MACE-MPA-0 (machine-learned potential) predicts that HgAsP in R3m (remark: doubtful: it relaxed to a cell whose proportions differ from the given one's by over 8%) has an elastic tensor component C$_{44}$ of 3.44 GPa and a polycrystalline Poisson's ratio ν (Hill average) of 0.309.
PET-OMAD-S (machine-learned potential) gives Y$_2$CuIn in P4/mmm an elastic tensor component C$_{44}$ of 42.10 GPa, a polycrystalline Poisson's ratio ν (Hill average) of 0.303, a longitudinal sound speed in the polycrystalline material of 3.991 km/s, a v$_t$ (polycrystal) of 2.123 km/s and an elastic-constant Debye temperature T$_D$ of 248.9 K.
DFT-PBEsol gives FeInF$_6$ in R$\bar{3}$ (remark: not the ground state) an elastic tensor component C$_{44}$ of 39.67 GPa, a highest spin moment of any atom of 4.052 Bohr magnetons, a polycrystalline Poisson's ratio ν (Hill average) of 0.012, a longitudinal sound speed in the polycrystalline material of 3.522 km/s, a v$_t$ (polycrystal) of 2.475 km/s and an elastic-constant Debye temperature T$_D$ of 330.8 K.
PET-OMat-S (machine-learned potential) predicts that Mg6AgGa2 in P-62m has an elastic tensor component C$_{44}$ of 21.33 GPa, a polycrystalline Poisson's ratio ν (Hill average) of 0.273, a longitudinal sound speed in the polycrystalline material of 4.738 km/s, a v$_t$ (polycrystal) of 2.648 km/s and an elastic-constant Debye temperature T$_D$ of 322.5 K.